First-principles data

When the reaction Ru(dmbd)(CO)3(g) + 2 CH3CH(CH3)OH(g) → Ru(s) + 2 CH3C(CH3)O(g) + 2 CH3CCH(g) + 3 HCHO(g) (dmbd: 2,3-dimethylbutadiene) is calculated with CCSD(T) with measured sublimation enthalpies, the reaction enthalpy at 298 K is 6.56 eV.

We ran ωB97M-V with measured sublimation enthalpies on the reaction MoO2(acac)2(g) + 1/6 O3(g) → Mo(s) + 7/2 CH3CHO(g) + 3 CO(g) (acac: acetylacetonate) (remark: this method missed its lab check) and found that its reaction enthalpy at 298 K is 2.35 eV.